Calculated properties

* (010) IrRhAl4 surface in C2/m, monoclinic, 3.6 Å film: r2SCAN+SOC (remark: doubtful) D(E) averaged from about 0.2 eV below to about 0.2 eV above EF 0.351 states/eV per atom
* Ge3Si2C in I-4m2, tetragonal: GGA-PBEsol C33 171.2 GPa, C44 77.27 GPa, νH 0.233, theoretical Vickers hardness (Hv, empirical model) 9.626 GPa, longitudinal sound speed in the polycrystalline material 6.435 km/s, vt (polycrystal) 3.797 km/s
* rutile WO2 in P42/mnm, (101) surface, 7.1 Å film: GGA-PBEsol surface energy σ 1.72 J m-2
* (110) Ag2CuAl surface in P4mm, tetragonal, 8.5 Å film: HSE06 hybrid DFT work function 4.35 eV